1. Ga<sub>3</sub>AgFe<sub>2</sub> [No. 123], FM spin arrangement: PBEsol+SOC density of electronic states g(E) within roughly 0.4 eV on either side of the Fermi level 0.810 states/eV per atom, largest atomic spin magnetic moment 0.427 μ_B, maximum on-site orbital magnetic moment (absolute value) 0.031 μ_B
2. Sc<sub>2</sub>S<sub>2</sub>Se [No. 166]: HSEsol calculated direct gap E<sub>g</sub>,dir 3.180 eV, hole effective mass (harmonic mean over directions) 0.860 m0